DFT results

[HISS] O_i in a-InGaZnO₄, at a site where it rests at charge 0 as a peroxide ion, with O bonded to In at 2.24 Å, In at 2.25 Å, In at 2.30 Å, and O bonded to Ga at 2.09 Å, Ga at 2.32 Å (remark: a learned potential made the glass; not checked against measurements, and a related check on crystals missed; a single hole may be bound too weakly; one site in one model): E_CBM - E(-1/0) = 1.59 eV, E_CBM - E(-2/-1) = 1.52 eV, E(-1/0) - E_VBM = 1.67 eV, E(-2/-1) - E_VBM = 1.74 eV